Calculated properties

We ran r2SCAN+rVV10, against HSE06's band edges on interstitial Cd in CdGa4Sb4S (R3m) and found that its defect's donor level, below the conduction-band bottom is 0.28 eV and its defect's deepest level, from the nearer band edge is 0.28 eV.
When ZrTiSe4 (P2/m) is calculated with r2SCAN+D4, the density is 5.20 g/cm³ and the energy above competing phases is 20 meV/atom.
When the (012) surface of Zr2NiCu (P21/m) (no spin) is calculated with r2SCAN, the work function is 3.8 eV.
We ran r2SCAN on L12 Cu3Al (Pm-3m) and found that its shear modulus is 49 GPa and its Young's modulus is 132 GPa. As measured, Cu3Al (bcc, Im-3m) has a Young's modulus of 81.4 GPa (polycrystal, 873 K).
We ran PBEsol on Sc5Si4(101) (No. 62) and found that its surface energy is 1.5 J/m2.
When SnTa5 (No. 65) is calculated with r2SCAN, the formation energy is 0.0 eV/atom.
We ran r2SCAN+rVV10 on SrGeO2 (No. 59) and found that its depth of the self-trapped hole's level is 0.91 eV and its hole self-trapping energy is 0.336 eV.
When Sn4CuSr23O32 (No. 10) is calculated with r2SCAN, from the elastic constants, the longitudinal sound speed of a polycrystal is 5.64 km/s, the shear sound speed of a polycrystal is 3.19 km/s and the Debye temperature from the elastic constants is 409 K.
We ran r2SCAN with independent particles and HSE06's gap, where absorption reaches 1 per μm on SrLiSb (No. 62) (gap: HSE06, wavelength: 589, thickness: 500) (remark: 0.58 eV above the gap) and found that its photon energy at which absorption reaches 1 per μm is 1.79 eV.
We ran HSE06 on Na2Sn4O9 (P-3c1) and found that its calculated band gap is 3.4 eV.
We ran r2SCAN+rVV10 on wurtzite LiI and found that its density-of-states mass of the electrons is 0.35 mₑ, its density-of-states mass of the holes is 3.00 mₑ, its electrons' least distance to the next band, among the states near their edge is 1.07 eV, its electron mass in the lightest direction is 0.35 mₑ, its electron mass in the heaviest direction is 0.36 mₑ and its distance from the electrons' edge to the other spin's is 0.00 eV.
When ThNi2Si2 (I4/mmm) is calculated with PBEsol, the calculated band gap is 0.0 eV.
When Si2Te(010) (No. 63) is calculated with r2SCAN+U+rVV10, the work function is 4.1 eV.
When the (110) surface of KPd4Sn2 (I4/mcm) is calculated with RPBE, the adsorption energy of C by RPBE is 3.69 eV.
When Ru11NiO48 (No. 1) is calculated with r2SCAN+rVV10, the bulk modulus is 17 GPa.
When the (010) surface of Li2Pt5Si3 (Cmc21) is calculated with r2SCAN, the surface energy is 1.2 J/m2.